Within MACE-MPA-0+D3(BJ) (machine-learned potential), H2InCl5 (space group P1) is found to have a volume of 26.1 Å³/atom. Al2Nb3 (space group P4/mbm) was studied in DFT-HSE06, where its density of states within about 0.2 eV of the Fermi level equals 0.293 states/eV per atom. Bi2PdSrO6 (space group R3) was studied in BEEF-vdW, where its energy of formation equals -1.32 eV/atom. Within DFT-r2SCAN, Cu4ScMg (space group F-43m) is found to have an electron-phonon coupling constant λ of 0.273 and an electrons' mean free path at 300 K of 9.920 nm. AlMgBa (space group I4/mmm) was studied in DFT-HSE06, where its volume equals 32.1 Å³/atom. Zn3BeTe4 (space group P-43m) was studied in OFR2, where its energy of mixing from ZnTe and BeTe in the F-43m structure equals 9.710 meV/atom. Within DFT-HSE06, PtTiSi (space group P63mc) is found to have a volume of 15.2 Å³/atom. B2 RhAl (space group Pm-3m) (-2% biaxial strain in the (110) plane) was studied in PBEsol+DMFT, where its largest lasting moment of a d shell in the paramagnet equals 0.020 μB, its largest instantaneous moment of a d shell equals 1.113 μB and its mass enhancement of the quasiparticles equals 1.068.